1. ErKTe$_2$ in R-3m, No. 166, (0001) surface plane, terminated by half a plane of K over Te: r²SCAN+rVV10 surface energy σ 0.53 J m⁻²
2. L21 InAu$_2$Pr, (100) surface plane, terminated by half a plane of Au over PrIn: DFT (r2SCAN) surface energy σ 1.09 J m⁻²
3. Sc9Te2 in Cmc21, (010) surface, ending in Sc over Sc (out of 3 Sc), 2 Sc (out of 3 Sc) and Sc: DFT (r2SCAN) surface energy σ 1.18 J m⁻²
4. BaAg2MnV2O8 in P-3, (10-10) surface, ending in AgO (out of AgVO2) over VO (out of AgVO2) and O: r²SCAN+U surface energy σ 0.81 J m⁻²
5. ErCd3 in Cmcm, (110) surface, ending in Cd over Cd and Cd: DFT (r2SCAN) surface energy σ 0.83 J m⁻²
6. Al2SbP in I-42d, (101) surface, ending in half a plane of Al over Sb: r²SCAN+rVV10 surface energy σ 1.20 J m⁻²
7. Sn$_4$Ni$_3$ in R-3m, No. 166, (10-11) surface plane, terminated by Sn over Sn and Ni: DFT (r2SCAN) surface energy σ 1.02 J m⁻²
8. Sn$_3$As$_2$Se$_6$ in P-3, No. 147, (0001) surface plane, terminated by Sn over 3 Se: r²SCAN+rVV10 surface energy σ 0.33 J m⁻²